Computed values

ωB97M-V//r2SCAN+rVV10 gives SF4 adsorbed on bare monoclinic HfO2(-111) (coverage 0.76 per nm², intact) (remark: not checked against measurements; at best metastable, as a reacted form is lower in r2SCAN+rVV10) an adsorption energy, defined as E(adsorbate/surface) − E(surface) − E(free adsorbate) of -0.91 eV.
RPBE//rev-vdW-DF2 predicts that Rh(acac)(CO)₂ adsorbed on Rh(111) precovered with 15.9 Zn per nm² (1.57 nm² cell, acac: acetylacetonate) (remark: the same calculation in rev-vdW-DF2 missed its lab check on clean surfaces) has an energy of adsorption (negative = exothermic) of 0.46 eV.
optB88-vdW//rev-vdW-DF2 predicts that Al(C₂H₅)₂(iPr-amd) adsorbed on Al-terminated NiAl(100) (iPr-amd: N,N'-diisopropylacetamidinate) (remark: the same calculation in rev-vdW-DF2 missed its lab check; a bond is so stretched that an adsorbate may be little more than its pieces) has an energy of adsorption (negative = exothermic) of -2.31 eV and a formation energy relative to Al(s), CH₄(g), NH₃(g) and H₂(g) of 5.55 eV.
r2SCAN+rVV10//rev-vdW-DF2 gives monatomic iodine adsorbed on the (0001) facet of Ru after adsorption of ethyl-Cp groups to an areal density of 1.9 nm⁻² (lateral cell area: 1.59 nm²) (remark: the same calculation in rev-vdW-DF2 missed its lab check on clean surfaces) an energy of adsorption (negative = exothermic) of -3.79 eV.
HSE06-D3//r2SCAN+rVV10 gives PH₃ adsorbed on GaN(0001) with 3/4 ML F (three F per four top Ga atoms) (molecularly adsorbed at 0.95 per nm²) (remark: not checked against measurements; the slab has an unscreened polarization field; a bond of the surface opens) an adsorption energy, defined as E(adsorbate/surface) − E(surface) − E(free adsorbate) of -2.01 eV.
r2SCAN+rVV10//rev-vdW-DF2 predicts that Al(CH3CH(CH2)CH3)3 adsorbed on Al-terminated θ-CuAl2(001) precovered with 1.6 dmap per nm² (1.83 nm² cell, dmap: 1-dimethylamino-2-propoxide) (remark: the same calculation in rev-vdW-DF2 missed its lab check on clean surfaces; the layer rearranges into a higher form than its reference, and a lower one may exist; an adsorbed state may be short-lived; it may split as it lands) has an energy of adsorption (negative = exothermic) of -0.98 eV and a change in adsorbate binding energy from the clean surface (positive = weakened, negative = strengthened) of 0.40 eV.
RPBE-D3//r2SCAN+rVV10 gives Ru(EtCp)2 adsorbed on fluorinated rutile SnO2(110), with 4.7 terminal F and 4.7 bridging F per nm² (molecularly adsorbed at 0.78 per nm²) (remark: not checked against measurements; the gap nearly closes, so it's sensitive to the cell and method; depends on the slab's thickness) an adsorption energy, defined as E(adsorbate/surface) − E(surface) − E(free adsorbate) of -1.88 eV.
r2SCAN+rVV10 gives PH₃ on Si(111) whose top Si atoms each carry one OH (molecularly adsorbed at 0.87 per nm²) (remark: not checked against measurements; an idealized termination) an adsorption energy, defined as E(adsorbate/surface) − E(surface) − E(free adsorbate) of -0.30 eV.